crystal, symmetry, case, theory, result
Sn2Au3Ca2, No. 166, -, r2SCAN meta-GGA, width of the hyperbolic frequency range 0.00 eV; interband ε2 averaged over 800–2500 nm 35
CrNiSi, Pnma, -, r2SCAN meta-GGA, distance between the nearest nickel and silicon atoms 2.25 Å; distance between the nearest chromium and silicon atoms 2.54 Å
Li3Mn2HP4O14, No. 1, -, r²SCAN+U, effective mass of electrons (13° from the normal to the a–c plane) 0.59 mₑ; electron m* at 12° relative to the a axis 0.63 mₑ; electron effective mass at 6° from c* 0.75 mₑ
Cu2La2SrO6, No. 139, -, r2SCAN meta-GGA, incompressibility 141 GPa
NbNpCsO6, No. 74, 237Np Mössbauer parameters, r2SCAN meta-GGA, isomer shift (IS) at the Np site relative to NpAl2 -63 mm/s
C13H10N2O3, No. 2, -, HSE06 hybrid DFT, computed lowest direct bandgap 2.66 eV; computed band gap with SOC 2.66 eV
NbZr4Te4, No. 87, -, r2SCAN meta-GGA, average Bader charge of Zr 1.22 e; average Bader charge of Nb -0.02 e; average Bader charge of Te -1.22 e
CoH2Br2, No. 12, -, r²SCAN+U+rVV10, hole effective mass along the a axis 1.5 mₑ; hole effective mass along b 1.6 mₑ